Within HSE06 hybrid DFT, the tetragonal As1 Nb1 O5 (100) surface (P4/n) (6.6 Å thick) is found to have a surface energy σ of 1.0 J/m².
The (110) surface of Pd4In3Al (P4/mmm) (6.6 Å film) was studied in SevenNet-0 (machine-learned potential), where its surface energy σ equals 0.7 J/m².
Within SevenNet-l3i5 (machine-learned potential), the rhombohedral Na1 Nd1 Se2 (11-20) surface (R-3m) (4.2 Å thick) is found to have a surface energy σ of 0.5 J/m².
Within DFT (PBEsol), the monoclinic As1 In4 Sb3 (010) surface (C2/m) (10.4 Å thick) is found to have a surface energy σ of 0.5 J/m².
the tetragonal Ag1 Co1 Cu4 (110) surface (P4mm) (5.5 Å thick) was studied in r2SCAN meta-GGA, where its surface energy σ equals 1.5 J/m².
Within r2SCAN meta-GGA, the (0001) surface of TaPd3 (P63/mmc) (11.5 Å film) is found to have a surface energy σ of 1.8 J/m².
Within DFT-LDA, the monoclinic Ag2 Ca3 F8 (001) surface (P2/m) (9.6 Å thick) (remark: doubtful: it includes the strain energy of another functional's geometry) is found to have a surface energy σ of 0.5 J/m².
Within HSE06 hybrid DFT, the monoclinic Pt3 S2 Se2 Te2 (010) surface (Cm) (5.8 Å thick) (remark: doubtful: it includes the strain energy of another functional's geometry) is found to have a surface energy σ of 0.9 J/m².
The (010) surface of PbSO3 (P21/m) (5.3 Å film) was studied in MACE-MPA-0 (machine-learned potential), where its surface energy σ equals 0.2 J/m².
Within HSE06 hybrid DFT, the orthorhombic Pd2 Sb1 Sr1 (010) surface (Pnma) (10.6 Å thick) (remark: doubtful: it includes the strain energy of another functional's geometry) is found to have a surface energy σ of 0.9 J/m².
Within BLYP+SOC, the (001) surface of Fe2Pt2Ni3 (I4/mmm) (12.4 Å film) (remark: doubtful: it includes the strain energy of another functional's geometry) is found to have a surface energy σ of 1.9 J/m².
Within DFT (PBEsol), the orthorhombic Te1 Ti5 (100) surface (Cmmm) (6.0 Å thick) is found to have a surface energy σ of 1.6 J/m².